Simulation summary

Formula; Space group; Theory; Drude plasma energy ħΩ_p [eV]; RMS Fermi velocity [×10⁵ m/s]; Resistivity–mean free path product (ρλ) [×10⁻¹⁶ Ω m²]; Minimum plasma frequency [eV]; Largest intraband plasma frequency [eV]; ρ × λ (best axis) [×10⁻¹⁶ Ω m²]
NiCu₄Zn₄; No. 139; DFT (r2SCAN); 7.58; 8.88; 7.94; 7.31; 7.72; 7.83